r2SCAN+rVV10 gives a surface Ta atom (bonded to 10 Ta, and to F of the adsorbate; level with the adsorbate-free surface's top heavy atom; one of 5 alike) beside reacted SiF4 (split into F3Si (on Ta) and F (on Ta)) on Ta(110) (clean surface) (coverage = 0.81/nm2) (remark: other products may be lower) a shortest Ta–Ta bond length of 2.79 Å, a largest bond length d(Ta–Ta) of 3.35 Å and a distance from surface Ta to the bonded F atom of the adsorbate of 2.23 Å.